Calculated properties

When tetragonal ordered GeZr0.5Ti0.5O3 [P4/mmm, no. 123] is calculated with LDA, the hole mass (harmonic mean over directions) is 1.543 m_e.
When LiLa2TaO6 [P21/c] is calculated with MACE-MPA-0 (machine-learned potential), the volume is 13.3 Å³ per atom.
When rhombohedral ZnAl [R-3m, no. 166] (+3% biaxial strain parallel to (0001), zero out-of-plane strain) is calculated with LDA, the density of states within about 0.2 eV of the Fermi level is 0.308 states/eV per atom and the mean Fermi velocity is 14.24 10⁵ m/s.
We ran LDA (VWN) on rhombohedral ordered Y3Sc0.5In0.5N4 [R-3m, no. 166] and found that its mean electron effective mass is 0.27 electron masses.